With DFT-PBEsol, we obtain for niobium trialuminide (I4/mmm) (D022 structure, in uniaxial strain normal to (100), lateral lattice held) a tensile stress (true) at 1.2% extension of 3.01 GPa, a tensile stress (true) at 3% extension of 7.21 GPa, a tensile stress (true) at 6% extension of 13.4 GPa, a tensile stress (true) at 9% extension of 18.6 GPa, a tensile stress (true) at 12% extension of 22.8 GPa and a tensile stress (true) at 15% extension of 26.1 GPa.